Crystal  Space group  System  Method  Remark  Result
SiO2 on Si0.75Ge0.25(001) strained to the silicon lattice  -  Si dangling bond (backed by two Si and one Ge, a centre of the Pb family) near the interface, 0.9 Å into the Si0.75Ge0.25 from interface 1, total charge 0, reaction: Si• + H2 → Si-H + H  r2SCAN+rVV10 + transition-state theory with a kT/h prefactor  one path at one site in one model; the released atom ends up bonded, not free; the same calculation in HSE06 missed its lab check  log10 of the zero-point-corrected forward rate per second (at 125 °C) 0.5; log10 of the zero-point-corrected forward rate per second (at 400 °C) 5.8
the reaction H2* → 2 H* on Ru(0001) precovered with 5.9 I per nm²  -  1.02 nm² cell  harmonic transition-state theory on optB88-vdW//rev-vdW-DF2  the same calculation in rev-vdW-DF2 missed its lab check on clean surfaces' barriers  log10 of the forward rate constant in s⁻¹ (200 °C) 12.7; log10 of the forward rate constant in s⁻¹ (300 °C) 12.8; log10 of the forward rate constant in s⁻¹ (400 °C) 12.9; log10 of the backward rate constant in s⁻¹ (300 °C, per site at unit coverages) 11.7; log10 of the reaction probability per collision from the gas (300 °C, if the layer doesn't block it) 0.0
t-phase Hf0.5Zr0.5O2 (space group P42/nmc) with 6.25 cation% Sc and 6.25 cation% Ta  -  stress-free, one quasi-random Hf14Zr14Sc2Ta2O64 cell  HSE06 on r2SCAN+rVV10 geometries  not checked against measurements  highest filled level relative to the polar Pca21 phase's (aligned at the anions) -0.16 eV; lowest empty level relative to the polar Pca21 phase's (aligned at the anions) 0.05 eV
C  Fd-3m  gadolinium at a substitutional site, charge -1  GGA-PBEsol  from a small supercell, whose images affect the defect strongly  distance from Gd to C (the 4 nearest C) 1.99 Å; stretching force constant between Gd and C (the 4 nearest C) 30.1 eV/Å²
bare α-quartz SiO2(0001), closed by siloxane bridges  -  recoil ejection of O from the surface, kick 50° from the outward normal at a random open azimuth to the O atom, which has 2 O-Si bonds to the surface and is outermost, 1.44 nm² cell at 0 K  r2SCAN+rVV10 on r2SCAN geometries  not checked against measurements  frozen-atom removal energy (to take neutral O far away with every atom frozen) 9.10 eV
amorphous Si3N4 with 4.3 NH2 and 4.3 NH per nm²  -  Hf atom (bonded to 4 N, and to N of the surface) of intact adsorbed Hf(NMe2)4, coverage 0.86 per nm²  r2SCAN ΔSCF on r2SCAN+rVV10 geometries  not checked against measurements; one small patch, and a learned potential made the glass; the surface is metastable, as it has a lower form; a bond of the surface opens; less sure for a transition metal in a compound  core-level Hf 4f7/2 binding-energy shift (relative to Hf bonded to 4 N in gaseous Hf(NMe2)4) -0.11 eV; initial-state part of the Hf 4f7/2 shift (relative to Hf bonded to 4 N in gaseous Hf(NMe2)4) 0.72 eV; final-state (screening) part of the Hf 4f7/2 shift (relative to Hf bonded to 4 N in gaseous Hf(NMe2)4) -0.83 eV
amorphous oxide with a metal composition of In:Ga:Zn = 5:1:3  -  Ga atom (neighbours O at 1.83, 1.83, 1.84 and 1.86 Å; nearest metal Zn at 3.20 Å), defect-free, quenched sample 2  r²SCAN  not checked against measurements; a learned potential made the glass  initial-state Ga 1s binding-energy shift (relative to its element's mean in the defect-free film) -0.54 eV
amorphous InGaO_x (In/Ga = 1/1)  -  O atom (bonded to 4 In; 3.09 Å from the defect) at an O vacancy holding one H (charge -1; as H on metal; the missing O was bonded to 3 In and 1 Ga; nearest metals In at 2.0 Å, Ga at 2.1 Å, In at 2.2 Å, In at 2.4 Å and Ga at 3.2 Å)  LAK on r2SCAN geometries  such values missed their lab check; a learned potential made the glass; it may ionize in a larger cell; metals trap two of the electrons, and in HSE06 such forms are almost never as stable as charge +1  quadrupole coupling C_Q of ¹⁷O 4.15 MHz
amorphous InGaZnO4 of low density (5.24 g/cm³)  -  Zn atom (with a share of the trapped electrons; neighbours O at 1.91 and 2.03 Å; nearest metal Ga at 2.51 Å; 1.72 Å from the defect) at an O vacancy (charge 0; the missing O was bonded to 2 In, 1 Ga and 1 Zn; nearest metals Ga at 1.6 Å, Zn at 1.7 Å, In at 2.5 Å, In at 3.2 Å and Ga at 3.8 Å)  HSE06 on r2SCAN geometries  such values missed their lab check; a learned potential made the glass  quadrupole coupling C_Q of ⁶⁷Zn 41.2 MHz; field-gradient asymmetry η 0.56
CaNi2Ge2  I4/mmm  r2SCAN structure  GGA-PBEsol  -  ballistic conductance per area (across the (001) plane) 0.648 ×10¹⁵ S/m²; ballistic conductance per area (across the (100) plane) 0.800 ×10¹⁵ S/m²; ballistic conductance per area (across the (110) plane) 0.778 ×10¹⁵ S/m²; ballistic conductance per area (across the (101) plane) 0.805 ×10¹⁵ S/m²; ballistic conductance per area (across the (111) plane) 0.791 ×10¹⁵ S/m²
amorphous In-Ga-Zn oxide (In:Ga:Zn = 2:3:1)  -  Ga atom (neighbours O at 1.83, 1.83, 1.88 and 1.89 Å; nearest metal Zn at 2.79 Å; 4.19 Å from the defect) at an O vacancy (charge +1; the missing O was bonded to 2 In and 1 Ga; nearest metals Ga at 1.6 Å, In at 2.5 Å, In at 2.6 Å, Zn at 2.9 Å and Ga at 2.9 Å)  LAK on r2SCAN geometries  a learned potential made the glass; this form is never the stable one in HSE06  net s spin on the atom (in its PAW sphere) 0.006 electrons; net p spin on the atom (in its PAW sphere) 0.006 electrons; net d spin on the atom (in its PAW sphere) 0.001 electrons
fcc-Ir(111)/rs-ZrN(001)/fcc-Ir(111) with a 4-atomic-layer ZrN film  -  listed from the bottom up, matched at 5:3:5 surface cells, strained by up to 1.8%, each crystal's close-packed rows turned from the last one's by 14° then 14°, the two leads aligned  r²SCAN  an idealized interface  interlayer spacing (between the lower Ir and the ZrN) 2.69 Å; shortest Ir-N distance (between the lower Ir and the ZrN) 3.21 Å; shortest Ir-Zr distance (between the lower Ir and the ZrN) 2.70 Å
h-BN  -  interstitial zinc, with the pure elements as reservoirs  r2SCAN+rVV10 with HSE06 band edges  a lower state may be missing; not checked against measurements  formation energy with Fermi level in mid gap 4.70 eV; most stable charge with Fermi level in mid gap 0.00 e
organosilica glass (SiCOH) with Si:CH3 = 3:1 (model composition Si30C10O55H30)  -  reaction Si-O + NH3 → Si-NH2 + H-O of one molecule with one Si-O bond, at one 1.61 Å bond picked as typical, with the attacked Si bonded to 4 O, and the leaving O to 2 Si at an angle of 132° to the bond, at the transition state  r2SCAN+rVV10  the glass is a bond-switching model  imaginary wavenumber with the rest of the glass held still 388 cm-1; distance from the attacked Si to the leaving O 1.98 Å; distance from the attacked Si to the molecule's N 1.82 Å; distance from the molecule's N to the transferred H 1.49 Å; distance from the leaving O to the transferred H 1.06 Å
Pd(111) slab with a single F-for-Pd substitution at 2.3 Å depth  -  -  rev-vdW-DF2  this method missed its lab check on pure metals  substitution energy (F taken from gaseous HF minus ½ H2, Pd returned to solid Pd) 2.71 eV; segregation energy (from the like site 4.5 Å deep, negative if this site is favored) 0.00 eV
the reaction SiI3CH2CHCH2* → CH2CHCH2* + SiI3* on Ni-terminated δ-Ni2Si(100) (axes b < a < c)  -  -  harmonic transition-state theory on r2SCAN+rVV10//rev-vdW-DF2  the same calculation in rev-vdW-DF2 missed its lab check on barriers; only an estimate, as no saddle converged  log10 of the forward rate constant in s⁻¹ (200 °C) 8.9; log10 of the forward rate constant in s⁻¹ (300 °C) 9.7; log10 of the forward rate constant in s⁻¹ (400 °C) 10.3; log10 of the backward rate constant in s⁻¹ (300 °C, per site at unit coverages) -3.0; log10 of the reaction probability per collision from the gas (300 °C) 0.0